First-principles data

monoclinic Lu₂YN₂I₃ (C2/m) was studied in HSE06, where its calculated least direct gap equals 2.28 eV.

Within HSE06, monoclinic Sr₂LaTaO₆ (P2₁/c) is found to have a calculated least direct gap of 5.50 eV.

Within HSE06, Pb3ZrO8 (R-3) is found to have a calculated least direct gap of 1.80 eV.

orthorhombic NaMn₂ScO₆ (Pmmn) was studied in r²SCAN, where its calculated least direct gap equals 1.75 eV.

Within HSE06, DyI3 (P-31m) (remark: 4f levels left out) is found to have a calculated least direct gap of 3.76 eV.

Within PBE, hexagonal Rb₂Gd₃AsS₄ (P6₃/mmc) is found to have a calculated least direct gap of 0.57 eV.

K3FeO2 (P41212) was studied in r²SCAN, where its calculated least direct gap equals 1.89 eV.

Within r²SCAN, ZnVO3 (Pnma) is found to have a calculated least direct gap of 1.35 eV.

Within HSE06, hexagonal IrSeI (P6₃mc) is found to have a calculated least direct gap of 1.76 eV.

triclinic Na₃MgNbO₅ (P1) was studied in HSE06, where its calculated least direct gap equals 5.58 eV.

monoclinic MgBe₂F₆ (C2) was studied in r2SCAN0, where its calculated least direct gap equals 11.16 eV and its density equals 2.26 g/cm³.

Within HSE06, Mg3Al2P4 (I222) is found to have a calculated least direct gap of 2.39 eV, a density of 2.12 g/cm³ and an energy above competing phases of 97 meV/atom.

Within PBE, orthorhombic CsSrBr₃ (cesium strontium bromide) (Cmcm) is found to have a calculated least direct gap of 4.41 eV.

tetragonal Bi₂O₂BrCl (P4mm) was studied in HSE06, where its calculated least direct gap equals 3.68 eV.

triclinic BeSbF₅ (P1) was studied in r2SCAN+rVV10, where its calculated least direct gap equals 5.35 eV.

tetragonal KAg₂PSe₄ (I-42m) was studied in HSE06, where its calculated least direct gap equals 1.59 eV.

tetragonal TlBiOF₂ (P4/nmm) was studied in HSE06, where its calculated least direct gap equals 4.31 eV.

Within r2SCAN+U, NaSmVO4 (P-421m) (remark: 4f levels left out) is found to have a calculated least direct gap of 1.59 eV.

Pb2GeSiO6 (Pmn21) was studied in HSE06, where its calculated least direct gap equals 4.53 eV.

Within HSE06, orthorhombic CuInSe₂ (copper indium selenide) (Pna2₁) is found to have a calculated least direct gap of 0.77 eV. Measurements on CuInSe2 (I-42d) find a band gap of 1.04 eV (298 K).

B3 aluminium phosphide was studied in HSE06, where its calculated least direct gap equals 4.16 eV. In experiments on AlP (F-43m), the smallest direct gap is 3.63 eV (zincblende, at zone centre, extrapolated to 0 K).

NiFeSnS4 (P2/m) was studied in r²SCAN, where its calculated least direct gap equals 0.22 eV.

Within HSE06, orthorhombic TlF (thallous fluoride) (Pbcm) is found to have a calculated least direct gap of 4.49 eV, a density of 7.34 g/cm³ and an energy above competing phases of -176 meV/atom. Measurements on it find a density of 8.36 g/cm³ (orthorhombic).

Rb2Na4(O2)3 (P-6m2) was studied in HSE06, where its calculated least direct gap equals 3.29 eV, its density equals 3.21 g/cm³ and its energy above competing phases equals 29 meV/atom.